| Formula | Method | Remark | Result |
|---|---|---|---|
| single W-for-Al substitution 4.4 Å under the mixed Al–Ir termination of IrAl(110) | RPBE on rescaled rev-vdW-DF2 geometries | the same calculation in rev-vdW-DF2 missed its lab check on pure metals | substitutional energy of W at the Al site (μ_W and μ_Al from the pure solids) 3.15 eV |
| Ta in place of one Si atom 4.6 Å below the Si-terminated NiSi2(111) surface | rev-vdW-DF2 | this method missed its lab check on pure metals | substitutional energy of Ta at the Si site (μ_Ta and μ_Si from the pure solids) 0.78 eV |